Simulation summary

At the MACE-MPA-0 (machine-learned potential) level, ZrRh2 (#62) shows a bulk modulus B of 197 GPa.